CuAuSn (110) (#216), 8.6 Å film / DFT-r2SCAN / surface energy γ: 0.82 J m⁻²
Fe5Pt2PdNi2 (110) (#123), 7.4 Å film / DFT-HSE06 (remark: doubtful: it includes the strain energy of another functional's geometry) / surface energy γ: 1.90 J m⁻²
Hf2Mo3Si4 (100) (#14), 12.5 Å film / PET-OMat-S (machine-learned potential) / surface energy γ: 1.90 J m⁻²
HfZrMoZn (110) (#216), 4.7 Å film / optB88-vdW (remark: doubtful: it includes the strain energy of another functional's geometry) / surface energy γ: 1.90 J m⁻²